harmonic transition-state theory on r2SCAN+rVV10//rev-vdW-DF2 run on H-abstraction step Mo((CH3)3CN)2(N(CH3)2)2* → Mo((CH3)3CN)2(CH3NCH2)(N(CH3)2)* + H* on Mo(321) with a NH precoverage of 9.0 per nm², cell cross-section 1.67 nm^2 (remark: the same calculation in rev-vdW-DF2 missed its lab check on clean surfaces' barriers; the layer rearranges into a higher form than its reference, and a lower one may exist; it may split as it lands; the search may have missed a lower arrangement of the layer; may be too fast, as any rise to the separated fragments isn't counted) finished: log10(kf/s⁻¹) at 200 °C = 7.3, log10(kf/s⁻¹) at 300 °C = 8.6, log10(kf/s⁻¹) at 400 °C = 9.5
harmonic transition-state theory on rev-vdW-DF2 run on elementary step CH3CH(CH3)OH* → CH3C(CH3)OH* + H* on F-covered Rh(111) with 9.9 preadsorbed F atoms per nm², cell cross-section 1.01 nm^2 (remark: this method missed its lab check on clean surfaces' barriers; the barrier may be too high, as the path starts above the reactants' lowest state; only an estimate, as no saddle converged; may be too fast, as any rise to the separated fragments isn't counted) finished: log10(kf/s⁻¹) at 200 °C = 2.4, log10(kf/s⁻¹) at 300 °C = 4.3, log10(kf/s⁻¹) at 400 °C = 5.6
harmonic transition-state theory on r2SCAN+rVV10//rev-vdW-DF2 run on elementary step SiBrCl3* → SiBrCl2* + Cl* on the Si-terminated (210) surface of HfSi (cell with b < c < a) (remark: the same calculation in rev-vdW-DF2 missed its lab check on barriers) finished: log10(kf/s⁻¹) at 200 °C = 7.8, log10(kf/s⁻¹) at 300 °C = 8.6, log10(kf/s⁻¹) at 400 °C = 9.1, common logarithm of the rate constant of the back reaction in s⁻¹ per site, at 300 °C and unit coverages = -11.1, log10 of the reaction probability per gas-surface collision at 300 °C = -1.6
harmonic transition-state theory on RPBE//rev-vdW-DF2 run on reaction TiCpCl3* + H* → TiCl3* + CpH* on Si/Ti-terminated C54-TiSi2(131) (axes a < b < c) (remark: the saddle is only one stage's, and another may be higher; DFT didn't follow the whole path) finished: base-10 logarithm of the per-site forward rate constant in s⁻¹ at 200 °C and unit coverages = -7.2, base-10 logarithm of the per-site forward rate constant in s⁻¹ at 300 °C and unit coverages = -3.8, base-10 logarithm of the per-site forward rate constant in s⁻¹ at 400 °C and unit coverages = -1.4, common logarithm of the rate constant of the back reaction in s⁻¹ per site, at 300 °C and unit coverages = -11.1